First-principles data

Within GGA-PBE, Heusler LiAg2Sn(110) surface in Fm-3m (4.6 Å film) (remark: doubtful: it includes the strain energy of another functional's geometry) is found to have a surface energy of 0.57 J m-2.